Simulation summary

| Compound | Symmetry | Case | Theory | Remark | Result |
|---|---|---|---|---|---|
| Ca3AlN3 | P4/mmm | +1% uniaxial deformation along [001] | DFT (LDA) | - | density of states within about 0.2 eV of the Fermi energy 0.272 states/eV per atom |
| Ti2TaS5Se | P3m1 | - | r2SCAN+rVV10 | - | density of states within about 0.2 eV of the Fermi energy 0.319 states/eV per atom |
| BaCaIr2Ge6 | Amm2 | - | DFT-HSE06 | - | density of states within about 0.2 eV of the Fermi energy 0.312 states/eV per atom |
| Zr3BN | R-3 | with the lattice vectors of Zr3CN | r2SCAN+SOC | - | density of states within about 0.2 eV of the Fermi energy 0.636 states/eV per atom |
| Nb4WC2N3 | P-6m2 | - | DFT-PBEsol | - | density of states within about 0.2 eV of the Fermi energy 0.346 states/eV per atom; Hill shear modulus 210.2 GPa; E_VRH 522.6 GPa; C11 577.0 GPa; C12 245.5 GPa; C13 145.7 GPa |
| Hf4CN3 | Cmmm | - | DFT (LDA) | - | density of states within about 0.2 eV of the Fermi energy 0.255 states/eV per atom |
| Rb2PdAgF6 | Fm-3m | - | PBEsol+SOC | doubtful: a missing or small moment may come from starting with too little spin, or none | density of states within about 0.2 eV of the Fermi energy 0.376 states/eV per atom |
| osbornite (titanium(III) nitride) | - | ε_biax = -1% in the (111) plane | DFT-r2SCAN | - | density of states within about 0.2 eV of the Fermi energy 0.400 states/eV per atom; mean Fermi velocity ⟨v_F⟩ 7.337 10⁵ m/s; energy difference ΔE with respect to the unstrained lattice 3.487 meV atom⁻¹; avg. in-plane stress (+ = tension) -6.137 GPa |
| Cs2NaCdF6 | Fm-3m | (001) in-plane biaxial strain of +3.6%, no out-of-plane cell relaxation | MS1 | - | density of states within about 0.2 eV of the Fermi energy 0.900 states/eV per atom; energy difference ΔE with respect to the unstrained lattice 8.734 meV atom⁻¹; avg. in-plane stress (+ = tension) 2.235 GPa |
| Ir3NiSi2 | P-4m2 | - | DFT (LDA) | - | density of states within about 0.2 eV of the Fermi energy 0.575 states/eV per atom |
| Sc2Ru4BCSi2 | Amm2 | - | WC | - | density of states within about 0.2 eV of the Fermi energy 0.346 states/eV per atom |
| ZrAlSe | P4/nmm | - | optB88-vdW | - | density of states within about 0.2 eV of the Fermi energy 0.534 states/eV per atom |